With rVV10, we obtain for the (001) surface of Np₂Se₅ in P4₂/nmc (15.5 Å film) a workfunction of 4.47 eV.

With DFT-PBEsol, we obtain for Rb6TeSe5 in P31m an E_form of -0.90 eV/atom.